Computed values

non-crystalline Ga-Zn oxide of metal composition Ga:Zn = 5:1, Ga atom (bonded to 4 O at 1.83 to 1.88 Å), defect-free, melt-quenched sample 5 | r2SCAN with semicore states (remark: such values missed their lab check; a learned potential made the glass) | C_Q (e²qQ/h) of ⁷¹Ga -8.2 MHz
intralayer interstitial W in free-standing monolayer MoS2 (2H phase) | r2SCAN+rVV10 (remark: the same atoms are lower as another defect; such values missed their lab check) | transition level ε(+/0) measured from the VBM 0.19 eV | transition level ε(+/0) measured down from the CBM 1.58 eV | defect level ε(+1/0) with respect to the vacuum level -5.97 eV | transition level ε(0/-) measured from the VBM 2.07 eV | transition level ε(0/-) measured down from the CBM -0.30 eV | defect level ε(0/-1) with respect to the vacuum level -4.09 eV
tantalum in place of an zirconium atom in amorphous Ni50Zr50, mean across local environments, one per site | RPBE on r2SCAN geometries (remark: not checked against measurements; a learned potential made the glass; only 2 sites gave a value) | ΔE_sub, reference: bulk Ta, bulk Zr 0.43 eV
hafnium in place of an zirconium atom in amorphous ZrB2, mean across local environments, one per site | r²SCAN (remark: not checked against measurements; a learned potential made the glass) | ΔE_sub, reference: bulk Hf, bulk Zr 0.09 eV
amorphous phase of In-Ga-Zn-O with 10:1:1 cation stoichiometry, In atom (bonded to 5 O; 4.00 Å from the defect) at interstitial H (charge -1; as a hydroxyl; nearest metals In at 2.6 Å, In at 2.6 Å, In at 2.7 Å, In at 2.8 Å and In at 3.1 Å) | r²SCAN (remark: such values missed their lab check, which had only other elements; a learned potential made the glass; it may ionize in a larger cell; metals trap two of the electrons, and in HSE06 such forms are almost never as stable as charge +1) | indium-115 quadrupolar coupling C_Q 263 MHz | electric field gradient asymmetry parameter 0.38
an adlayer of CO on Al/Ru-terminated RuAl(110), 1.01 nm² cell | optB88-vdW//rev-vdW-DF2 (remark: not checked against measurements; a forced packing, past saturation) | E_ads per adsorbate at 13.8 nm⁻² (average, negative = bound) -1.39 eV | E_ads per adsorbate at 15.8 nm⁻² (average, negative = bound) -1.02 eV
Cu (space group Fm-3m), Ni-C pair (Ni on Cu's site and interstitial C), 108-site supercell | RPBE on rescaled r2SCAN geometries (remark: not checked against measurements; only an order of magnitude, with no vibrational entropy) | common logarithm of the equilibrium pair formation constant at 100 °C (pairs over the product of unbound solutes, each normalised per host atom, at infinite dilution) 7.4 | common logarithm of the equilibrium pair formation constant at 400 °C (pairs over the product of unbound solutes, each normalised per host atom, at infinite dilution) 4.4
monoclinic gallium oxide, chlorine at the oxygen position paired with calcium at the gallium position, ground-state configuration in each charge state | HSE (remark: not checked against measurements) | ΔE_f (q = 0) at a hydrostatic volume change ΔV/V_0 = -1.5% 372 meV | ΔE_f (q = 0) at a hydrostatic volume change ΔV/V_0 = +1.5% -365 meV | change in defect formation energy at -2% biaxial strain in the (001) plane for charge state 0 613 meV | change in defect formation energy at +2% biaxial strain in the (001) plane for charge state 0 -622 meV | formation energy relative to the unstrained crystal at -1% strain under [100] uniaxial stress, defect charge 0 67 meV | formation energy relative to the unstrained crystal at +1% strain under [100] uniaxial stress, defect charge 0 -69 meV
H2/PF3-covered δ-Ni2Si(100) (b < a < c, Ni-terminated, 2.9 PF3/nm²), supercell area of 1.05 nm² | rev-vdW-DF2 (remark: this method missed its lab check on clean surfaces) | binding energy to the surface (negative if bound) -0.61 eV | ΔE_ads relative to the clean surface (positive = weaker adsorption) -0.03 eV
Pca2_1 Hf0.5Zr0.5O2:(La,Gd) with 6.25% La and 6.25% Gd on the cation sublattice and 3.12% charge-compensating V_O on the O sublattice, cell relaxed to zero stress, single Hf14Zr14La2Gd2O62 SQS, all units switched together through Pbcm, oxygen penetrating the cation planes | r2SCAN+rVV10 (remark: this method missed its lab check; real films switch at far lower fields) | intrinsic coercive field for forward switching, from the steepest slope of the energy path 17.9 MV/cm | ideal coercive field from the steepest point of the switching energy profile, backward 31.0 MV/cm
O vacancy near the interface of an Al2O3 and SiO2 bilayer on Si(001), Al2O3 outermost, interface 4 (bottom Si(001) face against a-SiO2), d = 0.9 Å into the SiO2, site bonded to 2 Si atoms | HSE (remark: one site in one model; one charge is only metastable; includes a wider rearrangement of the stack; this method missed its lab check) | ε(+2/0) − E_VBM, Si -0.79 eV | E_C − E_t (+2/0, Si) 1.92 eV | +2/0 CTL referenced to the VBM of amorphous Al2O3 2.38 eV | thermodynamic transition level (+2/0), energy below the conduction band minimum of amorphous Al2O3 3.06 eV | +2/0 CTL referenced to the VBM of amorphous SiO2 2.87 eV | thermodynamic transition level (+2/0), energy below the conduction band minimum of amorphous SiO2 4.61 eV
Si(100)(2×1)-F, one F atop each dimer atom, etch step (*Si)GeF3 → *SiF + GeF2(g) (GeF2 leaving; once the site has reacted with 2 F2; Ge in place of the reacting Si atom), 1.18 nm² supercell | HSE06-D3(BJ)//r2SCAN+rVV10 (remark: r2SCAN+rVV10 missed its lab check on desorption) | reaction energy including product desorption 0.53 eV
polar orthorhombic (Pca21) Hf0.5Zr0.5O2 with La on 6.25% of the cation sites and Ta on 6.25% of the cation sites, clamped to the polar phase's (001) plane at 0% biaxial strain, in its own lowest orientation, one quasi-random Hf14Zr14La2Ta2O64 cell | DFT-LDA (remark: not checked against measurements) | relative energy (polar Pca2_1 film = 0) 0.0 meV per formula unit
slab of Pca2_1 Hf0.5Zr0.5O2(001) in contact on both sides with the Si face of short-circuited CoSi2(001) electrodes, 8 cation planes thick, ordered alloy, fluorite-type CoSi2 strained to fit the film, abrupt single-domain model, polarization counted from cubic fluorite, with 1/2 O added and 1/2 H added for each outermost cation at its top interface, polarized away from the top interface | r2SCAN+rVV10 (remark: not checked against measurements; the electrode is strained by up to 5.1%; an electrode reconstructed) | out-of-plane electric field in the film (negative when opposite to the polarization) -4.7 MV/cm
rutile germanium dioxide, cobalt interstitial | HSE (remark: a further charge may be stable; a lower state may be missing; this method missed its lab check) | maximum stable charge state 3 e | lowest stable charge state 0.00 e
θ-TaN(0001), with a full layer of NH in the places of the next N, N atom (in C6H18HfN3; bonded to 2 C and Hf; accepting an H bond from N; one of 3 alike) of the adsorbed product of the step N-H* + Hf(NMe2)4 → N-Hf(NMe2)3* + HNMe2, adsorbate coverage of 1.12 per nm² | RPBE ΔSCF on r2SCAN+rVV10 geometries (remark: not checked against measurements; an idealized termination; the program warned about the relaxation's electronic state; the slab is probably too thin, so it may be 0.4 eV off; the product may have lower forms) | BE(N 1s) + Φ(adsorbate-free surface) − BE(N 1s, N bonded to 2 C and Hf in Hf(NMe2)4 gas) -2.62 eV